Calculated properties

Q: What does r2SCAN give for Zn₂GeSe₄ [I4̄2m, #121]?
A: The ρ_calc is 5.02 g/cm³, the energy relative to competing phases is 10 meV atom⁻¹ and the cohesive energy Ec is 3.03 eV per atom.

Q: What does r2SCAN give for HfZr2N [Cmc21]?
A: The ρ_calc is 8.71 g/cm³, the energy relative to competing phases is 14 meV atom⁻¹ and the N(EF) is 0.60 per eV per atom.